Computed values

Q: What does DFT-PBEsol give for CrN3NbTi (P3m1) (-2% isotropic strain within the (0001) plane)?
A: The strain normal to the (0001) plane is 1.997 %.

Task: estimate the PBE+D3(BJ) result for Pt3SSe5 (R3) (-3% biaxial strain in the (0001) plane).
Answer: strain normal to the (0001) plane 5.163 %

Task: estimate the DFT (LDA) result for CuPtSn2 (P-3m1) (-1% isotropic strain within the (0001) plane).
Answer: strain normal to the (0001) plane 0.881 %

Task: estimate the DFT-PBE result for 24R-carborundum (+2.4% isotropic strain within the (0001) plane).
Answer: strain normal to the (0001) plane -0.434 %

Q: What does PBE+D3(BJ) give for PtSe2Te2Ti (P3m1) (+1.5% isotropic strain within the (0001) plane)?
A: The strain normal to the (0001) plane is -1.508 %.

Task: estimate the PBE+D3(BJ) result for Bi2Te3 (R-3m) (+1% biaxial strain in the (0001) plane).
Answer: strain normal to the (0001) plane -1.087 %

Q: What does DFT-PBEsol give for SbInNi2O6 (R3) (+3% biaxial strain in the (0001) plane)?
A: The strain normal to the (0001) plane is -3.325 %.

Task: estimate the DFT-PBEsol result for GeSeSnTe (R3m) (-1.5% isotropic strain within the (0001) plane).
Answer: strain normal to the (0001) plane 1.634 %

Task: estimate the DFT (r2SCAN) result for HfZrTiN3 (P3m1) (-2.4% biaxial strain in the (0001) plane).
Answer: strain normal to the (0001) plane 2.008 %

Task: estimate the DFT-PBE result for 4H-germanium (+2.4% isotropic strain within the (0001) plane).
Answer: strain normal to the (0001) plane -0.865 %

Task: estimate the DFT-PBEsol result for LiNaS2 (P3m1) (-1.5% isotropic strain within the (0001) plane).
Answer: strain normal to the (0001) plane 0.532 %

Task: estimate the DFT (r2SCAN) result for Au3Cu5Sb8 (P-3m1) (-1% isotropic strain within the (0001) plane).
Answer: strain normal to the (0001) plane 1.027 %

Q: What does rVV10 give for CdSeSiTe2 (R3m) (-2.4% isotropic strain within the (0001) plane)?
A: The strain normal to the (0001) plane is 2.021 %.

Q: What does DFT-PBE give for HfAuGa (P-6m2) (+3% biaxial strain in the (0001) plane)?
A: The strain normal to the (0001) plane is -2.367 %.

Q: What does DFT-PBE give for C3Hf3NTi (R3m) (+1% isotropic strain within the (0001) plane)?
A: The strain normal to the (0001) plane is -0.487 %.

Task: estimate the DFT-PBEsol result for AlH6La (R-3m) (+1% isotropic strain within the (0001) plane).
Answer: strain normal to the (0001) plane -0.135 %